DFT results

1. Si(100)-(2×1), with one H on each dimer atom, reaction Si-H* + MoO2Br2 → Si-(MoO2Br2·H)*, 1.18 nm² cell: r²SCAN+rVV10 H-Mo distance of the bond formed in the reaction, in the product geometry 1.69 angstrom, O-Si distance of the bond formed in the reaction, in the product geometry 1.66 angstrom